Simulation summary

formula  space group  functional  surface energy σ [J m-2]
Co6AlSi(113) surface  P4/mmm  r2SCAN  2.38
ordered Mg0.75Zn0.25Te(100) surface  P-43m  r2SCAN  0.53
Hf4GaC2(20-21) surface  P63/mmc  r2SCAN  2.16
PrOs2Si2(001) surface  I4/mmm  r2SCAN  1.54
chalcopyrite AgAlTe2(102) surface  -  r2SCAN  0.37
L12 YAl3(111) surface  -  r2SCAN  1.28
Ti5N2(510) surface  C2/c  r2SCAN  2.28
TiFe6Ge6(10-11) surface  P6/mmm  r2SCAN  1.44